Computed values

crystal  space group  system  measured  theory  result
barium indium phosphide (BaInP)  #62  -  -  DFT (r2SCAN)  a 7.713 angstrom; b lattice parameter 5.031 angstrom; c-axis length 9.416 angstrom; calculated density 5.147 g/cc; average nearest-neighbor distance 2.809 angstrom; shortest nearest-neighbor distance 2.609 angstrom
tungsten molybdenum rhenium sulfide (WMo3ReS10)  #8  -  -  r2SCAN+D3(BJ)  a 12.37 angstrom; b lattice parameter 3.197 angstrom; c-axis length 14.21 angstrom; calculated density 6.053 g/cc; average nearest-neighbor distance 2.393 angstrom; interaxial angle β in the conventional cell 107.1 deg
chalcopyrite cadmium germanium arsenide  -  Ru(Cd) center, 1 in 10  -  DFT (r2SCAN)  a 5.942 angstrom; c-axis length 11.35 angstrom; mean dopant-site bond length (CN = 4) 2.367 angstrom; relative variation of the volume per atom -0.821 %
intermetallic Ni3Cu2Al  #12  -  -  DFT (PBEsol)  a 6.800 angstrom; b lattice parameter 4.005 angstrom; c-axis length 4.867 angstrom; calculated density 8.274 g/cc; average nearest-neighbor distance 2.420 angstrom; average bond length from Al to its 8 closest atoms 2.428 angstrom
intermetallic Ni4Ag3  #139  -  -  DFT (r2SCAN)  a 2.722 angstrom; c-axis length 25.38 angstrom; calculated density 9.863 g/cc; average nearest-neighbor distance 2.520 angstrom; average bond length from Ag to its 12 closest atoms 2.771 angstrom
intermetallic Sc2Ru3Sn  #164  Fe(Ru) center (next to 6 Sc and 2 Sn), 1 in 18  -  DFT (r2SCAN)  a 4.558 angstrom; c-axis length 5.422 angstrom; mean dopant-site bond length (CN = 8) 2.820 angstrom; relative variation of the volume per atom 0.188 %
NbS2 (niobium disulfide)  #136  -  NbS2 (phase not stated): density = 4.4 g/cm³  DFT (r2SCAN)  a 6.040 angstrom; c-axis length 3.358 angstrom; calculated density 4.257 g/cc; average nearest-neighbor distance 2.427 angstrom; average bond length from Nb to its 6 closest atoms 2.458 angstrom
magnesium lanthanum nickel silicide (MgLaNi2Si2)  #12  Fe(Ni) center, 1 in 8  -  DFT (r2SCAN)  a 7.108 angstrom; b lattice parameter 4.105 angstrom; c-axis length 7.007 angstrom; mean dopant-site bond length (CN = 7) 2.477 angstrom; relative variation of the volume per atom 0.481 %